First-principles data

splitting of chemisorbed AlCl₃F into adsorbed AlCl₃ and a fluorine adatom on Al-terminated Al₃Ta(110)
functional: harmonic transition-state theory on r²SCAN+rVV10//rev-vdW-DF2
remark: the same calculation in rev-vdW-DF2 missed its lab check on barriers
log10 of the forward rate constant in s⁻¹ (200 °C): 8.8
log10 of the forward rate constant in s⁻¹ (300 °C): 9.5
log10 of the forward rate constant in s⁻¹ (400 °C): 10.0
log10 of the backward rate constant in s⁻¹ (300 °C, per site at unit coverages): 10.5

the reaction CH3NC(CH3)NC* → CH2NC(CH3)NC* + H* on Ir(111)
functional: harmonic transition-state theory on rev-vdW-DF2
remark: this method missed its lab check on barriers
log10 of the forward rate constant in s⁻¹ (200 °C): 8.6
log10 of the forward rate constant in s⁻¹ (300 °C): 9.4
log10 of the forward rate constant in s⁻¹ (400 °C): 9.9
log10 of the backward rate constant in s⁻¹ (300 °C, per site at unit coverages): 5.0

reaction MoH2Cp2* + H* → MoH2(Cp)* + CpH* on Si-terminated tetragonal MoSi2(112)
functional: harmonic transition-state theory on RPBE//rev-vdW-DF2
remark: the path may rise further; only an estimate, as no saddle converged; further bonds break past the saddle
log10 of the forward rate constant in s⁻¹ (200 °C, per site at unit coverages): -6.3
log10 of the forward rate constant in s⁻¹ (300 °C, per site at unit coverages): -2.8
log10 of the forward rate constant in s⁻¹ (400 °C, per site at unit coverages): -0.3
log10 of the backward rate constant in s⁻¹ (300 °C, per site at unit coverages): -13.0

H-transfer step from adsorbed C₂H₂ to the Ru(101̄1) surface, C₂H₂* → CHC* + H*
functional: harmonic transition-state theory on rev-vdW-DF2
remark: this method missed its lab check on barriers
log10 of the forward rate constant in s⁻¹ (200 °C): 8.4
log10 of the forward rate constant in s⁻¹ (300 °C): 9.3
log10 of the forward rate constant in s⁻¹ (400 °C): 9.9
log10 of the backward rate constant in s⁻¹ (300 °C, per site at unit coverages): 5.8
log10 of the reaction probability per collision from the gas (300 °C): 0.0

dissociation of adsorbed cyclo[C(CH₂CH₂)CHCHCHCH] into cyclo[C(CHCH₂)CHCHCHCH]* and H* on Mo(110)
functional: harmonic transition-state theory on rev-vdW-DF2
remark: this method missed its lab check on barriers
log10 of the forward rate constant in s⁻¹ (200 °C): 12.7
log10 of the forward rate constant in s⁻¹ (300 °C): 12.8
log10 of the forward rate constant in s⁻¹ (400 °C): 12.8
log10 of the backward rate constant in s⁻¹ (300 °C, per site at unit coverages): 4.0

splitting of chemisorbed CH₂NH₂ into adsorbed CH₂NH and a hydrogen adatom on Si-terminated NbSi₂(101̄2)
functional: harmonic transition-state theory on rev-vdW-DF2
remark: this method missed its lab check on barriers
log10 of the forward rate constant in s⁻¹ (200 °C): 2.1
log10 of the forward rate constant in s⁻¹ (300 °C): 4.0
log10 of the forward rate constant in s⁻¹ (400 °C): 5.3
log10 of the backward rate constant in s⁻¹ (300 °C, per site at unit coverages): 2.2

reaction Ti(N(CH3)2)CpN* → TiCpN* + N(CH3)2* on N/Ti-terminated TiN(100)
functional: harmonic transition-state theory on r²SCAN+rVV10//rev-vdW-DF2
remark: the same calculation in rev-vdW-DF2 missed its lab check on barriers
log10 of the forward rate constant in s⁻¹ (200 °C): -5.6
log10 of the forward rate constant in s⁻¹ (300 °C): -2.3
log10 of the forward rate constant in s⁻¹ (400 °C): 0.1
log10 of the backward rate constant in s⁻¹ (300 °C, per site at unit coverages): 6.8

reaction Hf(N(CH3)2)(NH3)* → Hf(N(CH3)2)(NH2)* + H* on Hf/N-terminated HfN(100)
functional: harmonic transition-state theory on optB88-vdW//rev-vdW-DF2
remark: the same calculation in rev-vdW-DF2 missed its lab check on barriers; the program warned about an electronic state; the barrier may be too low, as DFT didn't follow the whole path
log10 of the forward rate constant in s⁻¹ (200 °C): 11.2
log10 of the forward rate constant in s⁻¹ (300 °C): 11.4
log10 of the forward rate constant in s⁻¹ (400 °C): 11.5
log10 of the backward rate constant in s⁻¹ (300 °C, per site at unit coverages): -5.0

surface reaction CpAl(CH3CH(CH2)CH3)2(ads) → Al(CH3CH(CH2)CH3)2(ads) + Cp(ads) on Al/Sc-terminated Al3Sc(111)
functional: harmonic transition-state theory on r²SCAN+rVV10//rev-vdW-DF2
remark: the same calculation in rev-vdW-DF2 missed its lab check on barriers
log10 of the forward rate constant in s⁻¹ (200 °C): 12.3
log10 of the forward rate constant in s⁻¹ (300 °C): 12.5
log10 of the forward rate constant in s⁻¹ (400 °C): 12.5
log10 of the backward rate constant in s⁻¹ (300 °C, per site at unit coverages): 1.7
log10 of the reaction probability per collision from the gas (300 °C): 0.0

reaction Rh(EtCp)(CO)2* + H* → Rh(CO)2* + EtCpH* on Rh(111), EtCpH: 1-ethylcyclopentadiene
functional: harmonic transition-state theory on RPBE//rev-vdW-DF2
remark: the path may rise further; only an estimate, as no saddle converged
log10 of the forward rate constant in s⁻¹ (200 °C, per site at unit coverages): -4.1
log10 of the forward rate constant in s⁻¹ (300 °C, per site at unit coverages): -1.1
log10 of the forward rate constant in s⁻¹ (400 °C, per site at unit coverages): 1.1
log10 of the backward rate constant in s⁻¹ (300 °C, per site at unit coverages): 4.5

Al(C₂H₅)₃Cl* + Cu* -> Al(C₂H₅)₂Cl* + Cu(C₂H₅)* step on the Al-terminated θ-CuAl₂(001) slab
functional: harmonic transition-state theory on RPBE//rev-vdW-DF2
remark: the surface itself rearranges; the path may rise further; only an estimate, as no saddle converged
log10 of the forward rate constant in s⁻¹ (200 °C, per site at unit coverages): 8.3
log10 of the forward rate constant in s⁻¹ (300 °C, per site at unit coverages): 9.1
log10 of the forward rate constant in s⁻¹ (400 °C, per site at unit coverages): 9.6

reaction Rh(acac)(CO)* → Rh(CO)* + acac* on Al/Rh-terminated RhAl(110), acac: acetylacetonate
functional: harmonic transition-state theory on rev-vdW-DF2
remark: this method missed its lab check on barriers
log10 of the forward rate constant in s⁻¹ (200 °C): 5.6
log10 of the forward rate constant in s⁻¹ (300 °C): 7.0
log10 of the forward rate constant in s⁻¹ (400 °C): 8.0
log10 of the backward rate constant in s⁻¹ (300 °C, per site at unit coverages): 9.9